First-principles data

Crystal & System & Functional & Remark & Result \\
\hline
(Ba, Zr) co-substituted perovskite SrTiO3 (4 Ba on Sr sites and 4 Zr on Ti sites per 8 formula units) & SG P1, 1 SQS cell, unstressed & r²SCAN+rVV10 & not checked against measurements & mean bond distance around Sr 2.777 angstrom; minimum first-shell bond length R_min of Sr 2.563 angstrom; effective coordination number of Sr 10.4; maximum displacement d_max of Sr from its ideal site 0.22 angstrom; mean bond distance around Ba 2.860 angstrom; minimum first-shell bond length R_min of Ba 2.661 angstrom \\
perovskite SrZrO3 with 2 K for Sr and 1 O vacancy per 8 formula units & cell relaxed to zero stress, most favorable configuration found, in space group Pm & r²SCAN+rVV10 & not checked against measurements & mean bond distance around Sr 2.701 angstrom; minimum first-shell bond length R_min of Sr 2.501 angstrom; effective coordination number of Sr 8.4; maximum displacement d_max of Sr from its ideal site 0.22 angstrom; mean bond distance around K 2.991 angstrom; minimum first-shell bond length R_min of K 2.605 angstrom \\